{"formula": "tetragonal BaLa2ZnO5", "sg": "#140", "xc": "DFT-HSE06", "E_form [eV atom⁻¹]": -2.89}
{"formula": "tetragonal ScCu4Zn8", "sg": "#139", "xc": "DFT-r2SCAN", "total magnetic moment per atom [Bohr magnetons per atom]": 0.00}